First-principles data

formula  symmetry  functional  total energy with respect to the P41212 structure [meV per atom]
quartz (SiO₂)  No. 152  r2SCAN meta-GGA  -6.19